Simulation summary

Q: What does r2SCAN+U give for CsPb2NpCl8 [P-1, triclinic]?
A: The calculated band gap E_g is 2.43 eV.

Q: What does HSE give for elpasolite K2NaCuF6?
A: The calculated band gap E_g is 4.17 eV.

Task: estimate the HSE result for Li2HgGeSe4 [I-42m, tetragonal].
Answer: calculated band gap E_g 1.93 eV
As measured, Li2HgGeSe4 (orthorhombic, Pmn21) has a band gap of 2.27 eV.

Q: What does HSE give for AgAlSiO4 [R3c, rhombohedral]?
A: The calculated band gap E_g is 4.23 eV.

Q: What does r²SCAN give for BaCu2GaS4 [I-42m]?
A: The calculated band gap E_g is 0.00 eV.

Task: estimate the GW (G0W0@r2SCAN) result for BiPtSbO6 [P-31c, trigonal].
Answer: calculated band gap E_g 3.01 eV

Task: estimate the HSE result for C16H19IO3S [P-1, triclinic].
Answer: calculated band gap E_g 3.99 eV

Q: What does HSE give for Cs4KBr5 [I4/mmm, tetragonal]?
A: The calculated band gap E_g is 5.46 eV.